| Compound | Symmetry | System | Theory | Calculated widest band gap in the vicinity of the Fermi level [eV] | Calculated HOMO-LUMO energy gap ΔE_HL [eV] | observed |
|---|---|---|---|---|---|---|
| Ga4AlAs5 | Cm | neutral As vacancy (site 3 of 5), 30-atom cell | DFT-r2SCAN | 0.631 | 0.000 | Al0.2Ga0.8As (alloy, F-43m): band gap 1.7 eV (film, host layers of quantum well solar cell) |